Simulation summary

Compound; Symmetry; Functional; Formation energy [eV/atom]; experiment
Fe2CuKO4; #5; DFT (r2SCAN); -1.49; -
Cu2YBS4; #40; DFT (PBE); -0.84; -
2H-copper scandium oxide; -; hybrid DFT (HSE06); -2.53; -
PbTlPdBa5; #69; DFT (r2SCAN); -0.55; -
TiMgBaO4; #82; DFT (r2SCAN); -3.16; -
CsNaHfF6; P4/nmm; DFT (r2SCAN); -3.66; -
Li2PdSn; F-43m; DFT (PBE); -0.58; -
RuULiO6; #163; r2SCAN+U; -2.24; -
Mn6Rb2Se7; #12; DFT (PBE); -0.69; -
NiLiAsO4; #74; DFT (r2SCAN); -1.61; -
double perovskite YBa2SbO6; #225; hybrid DFT (HSE06); -2.76; -
Na3SbTe4; #217; r2SCAN+rVV10; -0.63; -
MnCaF5; #15; r2SCAN+U+rVV10; -3.40; -
NiCaO3; #167; DFT (r2SCAN); -1.81; -
aluminum tantalate (AlTaO4); #5; DFT (PBE); -2.88; -
CrLaF6; #166; r2SCAN+U; -3.73; -
Ru4Co3CuO12; #204; DFT (r2SCAN); -1.04; -
Na3Gd3Hg2O8; C2/m; DFT (r2SCAN); -2.33; -
KYTiS4; Pmma; r2SCAN+rVV10; -1.84; -
Mg6Tb; #166; DFT (PBE); -0.02; -
L12 Rh3Ta; #221; DFT (r2SCAN); -0.65; -
Cu3KS3; #12; r2SCAN+rVV10; -0.54; -
manganotantalite (manganese tantalate); -; r2SCAN+U; -3.00; -
Au4Pb2SeS3; #4; r2SCAN+rVV10; -0.28; -
TlCuSe; P4/nmm; hybrid DFT (HSE06); -0.35; formation enthalpy -80.5 kJ/mol, or -0.278 eV/atom (298 K, EMF)
AuNiF6; #148; PBE+U; -1.64; -
Mg3S2F2; #166; DFT (PBE); -1.95; -
Rb2GeF6; P-3m1; PBE0; -2.88; -
Y2FeAlO6; P21/c; r2SCAN+U; -3.28; -
half-Heusler lithium zinc antimonide; -; DFT (r2SCAN); -0.45; -
PbVO3; P4mm; r2SCAN+U; -2.06; -
CdMg2Sb2; #115; r2SCANh; -0.41; -